According to ωB97M-V/SMD//B3LYP-D4 with no outer waters, aqueous [Mo(C2H5O7P2)(OH)(H2O)3]⁻ (octahedral, quartet, ligand bound by 2 phosphoryl O, protonated at alcohol O and phosphoryl O; ligand, in any protonation state: 1-hydroxyethane-1,1-diphosphonate) has a minimum Wiberg bond index between Mo and the ligand's phosphoryl O of 0.47, a highest Mo–phosphoryl O Wiberg bond index to the ligand of 0.51, a Wiberg bond order of the Mo–hydroxide bond of 0.53, a minimum molybdenum–water Wiberg bond index of 0.29 and a largest Mo–O(water) Wiberg bond index of 0.31.